Q: What does ωB97M-V/SMD//B3LYP-D4 give for the first transition state in the aqueous cleavage of the Hf-N bond of Hf(NH2)3-NHHf(NH2)3 (a cluster model of a nitrogen-rich nitride of Hf) by H3PO4 (3 further explicit waters, etchant at 1 mol/L, a path on which the metal first binds the new group; at this point: Hf-O forms)?
A: The WBI(Hf–N_leaving) is 0.87, the IAO net charge q(Hf) of the central atom is 1.58 e, the IAO charge q(N) of the leaving atom is -1.04 e and the Hf-O Wiberg bond order (forming bond) is 0.04.

Task: estimate the ωB97M-V/SMD//B3LYP-D4 result for the second transition state in the aqueous cleavage of the Hf-N bond of Hf(OH)3-NHHf(OH)3 (a cluster model of the oxidised surface of a nitride of Hf) by F⁻ (3 further explicit waters, etchant at 1 mol/L, a path on which the metal first binds the new group; at this point: Hf-N breaks).
Answer: WBI(Hf–N_leaving) 0.06, IAO net charge q(Hf) of the central atom 1.78 e and IAO charge q(N) of the leaving atom -1.00 e

Task: estimate the ωB97M-V/SMD//B3LYP-D4 result for the intermediate in the aqueous cleavage of the Hf-N bond of Hf(OH)3-NH2 (a cluster model of the oxidised surface of a nitride of Hf) by HF with H3O⁺ (3 further explicit waters, etchant at 1 mol/L, its parts already together, a path on which the metal first binds the new group; at this point: with the bond whole and a new group other than water on the metal).
Answer: WBI(Hf–N_leaving) 0.35, IAO net charge q(Hf) of the central atom 1.78 e, IAO charge q(N) of the leaving atom -0.81 e and Wiberg bond index of the newly formed Hf–F bond 0.69